Computed values

Q: What does GLLB-SC give for PbCd<sub>4</sub>Se<sub>5</sub> (Imm2, #44)?
A: The calculated minimum direct band gap is 2.350 eV.

Task: estimate the r2SCAN-L result for K<sub>2</sub>NaBi (P6<sub>3</sub>/mmc, #194) (-1% (0001) biaxial strain).
Answer: calculated minimum direct band gap 0.246 eV